formula & symmetry & case & theory & remark & result \\
\hline
Ru & P63/mmc & free-standing 0.68 nm thick (11-20) film, 5 atomic layers, with 5 H atoms/nm² adsorbed in an ordered layer on the top face & RPBE on rescaled r²SCAN geometries & this method missed its lab check on elements' work functions & average work function of the top and bottom surfaces 4.50 eV \\
Ta2Si & I4/mcm & free-standing 0.41 nm thick (100) film, 4 atomic layers, both faces Si-terminated & RPBE on rescaled r²SCAN geometries & this method missed its lab check on elements' work functions & work function 4.57 eV \\
O/ZrN(100) with 28.6 O atoms nm⁻² adsorbed on the originally clean surface & - & 0.84 nm² surface cell & RPBE//r²SCAN+rVV10 & a rebuilt layer, which a real surface needn't reach; its electronic state is in doubt; the slab may be too thin & work function 4.69 eV; modification-induced work function change, ΔΦ 2.56 eV \\
titanium disilicide (TiSi₂) & #70 & freestanding 1.24 nm (010) film, ordered hydrogen adatoms on the upper surface at 4.9 per nm², 18 atomic planes, both surfaces ending in silicon and cut 0.72 Å above the nearest underlying titanium plane, axes a, b, c in order of increasing length & RPBE on rescaled r²SCAN geometries & this method missed its lab check on elements' work functions & average work function of the top and bottom surfaces 4.34 eV \\